CsGdCoO3 (cesium gadolinium cobalt oxide) [Cmcm] by r²SCAN+U (remark: the magnetic order is undecided) -> largest atomic magnetic moment 6.85 Bohr magnetons, saturation magnetic polarisation J_s 0.42 T, FM stabilisation energy against the most favourable competing order -28 meV per magnetic atom
Mg-Pd-Sn compound MgPd2Sn2 [P-3m1], (11-20) face by r²SCAN -> surface energy σ 0.79 J m⁻²
Ca5Si2N6 [C2/c], (11-2) face by r²SCAN -> E_vac − E_VBM 3.16 eV
perovskite calcium hafnate by r²SCANh -> E_f -3.67 eV/atom; vs lab value: formation enthalpy -425.1 kcal/mol (298 K)
PZT 75/25 (Pb4Zr3TiO12) [Pm] by r²SCANh -> calculated energy band gap 3.98 eV
SnGeO4 [I41md] by r²SCAN -> E_f -1.79 eV/atom
Fe3Mo5N8 (iron molybdenum nitride) [C2/m] by r²SCAN -> volume 9.8 Å³/atom
Bi12RuO20 (bismuth ruthenium oxide) [I23] by time-dependent r²SCAN -> energy of the dominant peak in the electron energy-loss spectrum from time-dependent DFT 19.3 eV